Simulation summary

crystal  system  method  result
transition state in the aqueous cleavage of the Al-N bond of Al(OH)2(H2O)-NHAl(OH)2(H2O) (a cluster model of AlN) by HCl  3 further explicit waters, etchant at 1 mol/L, its parts already together, direct path with no adduct; at this point: Al-Cl forms and Al-N breaks  ωB97M-V/SMD//B3LYP-D4  Al(central)–N(leaving) Wiberg index 0.09; central Al atomic charge (IAO) 1.37 e; net atomic charge of the leaving N from IAO population analysis -1.08 e; Wiberg bond index (WBI) for the incipient Al–Cl bond 0.72
first transition state (TS1) along the pathway by which H<sub>2</sub>SO<sub>4</sub> breaks the Al–N bond of Al(OH)<sub>2</sub>(H<sub>2</sub>O)-NHAl(OH)<sub>2</sub>(H<sub>2</sub>O) (a cluster representing AlN) in water  3 further explicit waters, etchant at 1 mol/L, its parts already together, a path on which the metal first binds the new group; at this point: Al-O forms  ωB97M-V/SMD//B3LYP-D4  Al(central)–N(leaving) Wiberg index 0.49; central Al atomic charge (IAO) 1.51 e; net atomic charge of the leaving N from IAO population analysis -1.04 e; Wiberg bond index (WBI) for the incipient Al–O bond 0.15